methylated amorphous SiO₂ with 2.8 Si-CH₃/nm² and 1.4 OH/nm² (model of SiOCH), reaction O-H* + Ru(tmm)(CO)3 → O-Ru(CO)3(tmm·H)* (Ru(tmm)(CO)3 = tricarbonyl(trimethylenemethane)ruthenium) at a full inhibitor layer of butyltrihydroxysilane (bound by Si(nBu)(OH)3 → SiC4H11O3* + H*; 2.8 per nm²), less one molecule per cell,, A = 1.45 nm² per cell | rev-vdW-DF2//r2SCAN+rVV10 (remark: not checked against measurements; a surface atom is drawn up, over an unknown barrier; one patch of a glass that a learned potential made; the slab may have a lower form) | reaction energy (from the separated reactants to the adsorbed products) -0.15 eV
amorphous In-Ga-Zn-O (In:Ga:Zn = 4:2:3), Zn atom (bonded to 4 O; 1.82 Å from the defect) at an O vacancy (charge 0; the missing O was bonded to 3 In and 1 Zn; nearest metals In at 1.8 Å, Zn at 1.8 Å, In at 2.5 Å, In at 3.1 Å and Zn at 3.6 Å) | r2SCAN (remark: not checked against measurements; a learned potential made the glass; with the core hole its sign may differ) | initial-state Zn 1s binding-energy shift (relative to its element's mean in the defect-free film) 0.89 eV | initial-state Zn 1s binding-energy shift (relative to the same atom without the defect) 0.51 eV